Calculated properties

monoclinic Pt4Nb3TaSi4 [Pm] | DFT (LDA) (remark: doubtful: it includes the strain energy of another functional's geometry) | formation energy -0.83 eV/atom
orthorhombic CuZn7 [Fmmm] | DFT (LDA) (remark: doubtful: it relaxed to a cell whose proportions differ from the given one's by over 8%) | volume 12.5 Å³/atom
tetragonal VZrHf2O8 [P-42m] | hybrid DFT (HSE06) | magnetic moment 0.08 μB/atom
tetragonal Au4Mo [I4/mmm] | TM | density of states within about 0.2 eV of the Fermi level 0.458 states/eV per atom